Calculated properties

Within GGA-PBE, the Rb$_2$PtS$_2$(100) surface [Immm, no. 71] (3.7 Å film) is found to have a mean NN distance of 2.626 Å, a distance between the top and bottom atomic planes of the slab of 2.767 Å and a min. internuclear distance of 2.196 Å.
An isolated sheet of GeBi$_2$Se$_4$ [R3m, no. 160] (1 layer) was studied in rev-vdW-DF2, where its mean NN distance equals 2.834 Å, its thickness between the outermost atoms equals 10.66 Å and its unit-cell parameter a equals 4.071 Å.